With PBE0-D3(BJ)//ωB97X-D3(BJ), we obtain for the gas-phase formation of MoO<sub>2</sub>BrCl and BBrCl<sub>2</sub> from MoO<sub>2</sub>Br<sub>2</sub> and BCl<sub>3</sub> via ligand exchange (remark: not checked against measurements) a Δ<sub>r</sub>H(298 K) of 16.5 kJ mol⁻¹.